Simulation summary

Task: estimate the LAK on r²SCAN geometries result for an O atom (bonded to 2 In, 1 Ga and 1 Zn at 1.89 to 2.42 Å) in amorphous In-Ga-Zn oxide (In:Ga:Zn = 5:1:3) (defect-free, quenched sample 4) (remark: such values missed their lab check; a learned potential made the glass).
Answer: oxygen-17 quadrupolar coupling C_Q 3.63 MHz